Computed values

## NpCm2O6 (space group P-3m1)
r²SCAN+U results
ΔEf: -3.38 eV atom⁻¹

## Ti₈NaO₁₃ (space group P1)
r²SCAN+U results
ΔEf: -3.07 eV atom⁻¹

## YbFr₂Br₄ (space group I4/mmm)
r²SCAN+rVV10 results
ΔEf: -2.11 eV atom⁻¹

## langbeinite-type Rb₂Mn₂S₃O₁₂
r²SCAN+U results
ΔEf: -1.97 eV atom⁻¹

## CoCu₂GeSe₄ (space group Pmn2₁)
r2SCAN meta-GGA results
ΔEf: -0.31 eV atom⁻¹

## Al₃V₁₂Ti (space group Pmmm)
r2SCAN meta-GGA results
ΔEf: -0.12 eV atom⁻¹

## CuRh (space group Pmmn)
r2SCAN meta-GGA results
ΔEf: 0.06 eV atom⁻¹

## Nd₃S₂Cl₅ (space group P2₁/c)
r²SCAN+rVV10 results
ΔEf: -2.65 eV atom⁻¹

## KLi2PbF8 (space group P-1)
r2SCAN meta-GGA results
ΔEf: -2.45 eV atom⁻¹

## Co₃Y₂Si (space group P6₃/mmc)
r2SCAN meta-GGA results
ΔEf: -0.33 eV atom⁻¹

## AgRhSr₄ (space group C2/c)
r2SCAN meta-GGA results
ΔEf: -0.20 eV atom⁻¹

## Na2PbVCl6 (space group R3)
r²SCAN+U+rVV10 results
ΔEf: -1.69 eV atom⁻¹